Computed values

Compound  Symmetry  Case  Method  Remark  Result
KLaTe2  R-3m  V_Te center  DFT-HSE06  further charges may be stable  (+/2+) CTL above the VBM 1.54 eV; (+/2+) CTL below the CBM 0.66 eV
beta-BeO  -  Be_i center  DD-RSH-CAM  further charges may be stable  (3-/2-) CTL above the VBM 9.50 eV; (3-/2-) CTL below the CBM 1.84 eV; (4-/3-) CTL above the VBM 9.76 eV; (4-/3-) CTL below the CBM 1.58 eV
R-Nb2O5  C2/m  interstitial Li  r2SCAN with HSE06 band edges  -  (0/+) CTL above the VBM 3.70 eV; (0/+) CTL below the CBM 0.02 eV
HfZrO4  Pc  Al_Hf center, an ordered alloy  DFT-HSE06  the host may rearrange around Al_Hf(+1)  (0/+) CTL above the VBM 0.50 eV; (0/+) CTL below the CBM 5.08 eV